{"formula": "monoclinic Ba₂PbSbO₆", "sg": "C2/m", "xc": "r²SCAN", "formation energy [eV per atom]": -2.17}